{"formula": "monoclinic Na6O8V", "sg": "No. 11", "xc": "r²SCAN", "shear modulus μ [GPa]": 18, "Young modulus [GPa]": 47}
{"formula": "orthorhombic MgPbPdPt", "sg": "No. 63", "xc": "GGA-PBEsol", "shear modulus μ [GPa]": 37, "Young modulus [GPa]": 100}
{"formula": "monoclinic S3Se", "sg": "No. 4", "xc": "r2SCAN+rVV10", "shear modulus μ [GPa]": 5, "Young modulus [GPa]": 14}
{"formula": "tetragonal Al2Ba2La3O9", "sg": "No. 139", "xc": "r²SCAN", "shear modulus μ [GPa]": 64, "Young modulus [GPa]": 166}
{"formula": "orthorhombic Au4Mg3Pt7", "sg": "No. 65", "xc": "r²SCAN", "shear modulus μ [GPa]": 56, "Young modulus [GPa]": 151}
{"formula": "monoclinic Y2Te3 (yttrium(III) telluride)", "sg": "No. 12", "xc": "r2SCAN+D4", "shear modulus μ [GPa]": 16, "Young modulus [GPa]": 40}
{"formula": "monoclinic Ac2AsN", "sg": "No. 11", "xc": "r²SCAN", "shear modulus μ [GPa]": 26, "Young modulus [GPa]": 69}
{"formula": "InSbF6", "sg": "R-3", "xc": "r2SCAN+rVV10", "shear modulus μ [GPa]": 15, "Young modulus [GPa]": 38}